Computed values

CsSrH3 (Pm-3m)
functional: GW (G₀W₀@PBE)
computed band gap: 4.9 eV